According to r²SCAN+SOC, Ta₃Cu (space group Pm3̄n, no. 223) has a density of states within about 0.4 eV of the Fermi level of 1.090 states/eV per atom.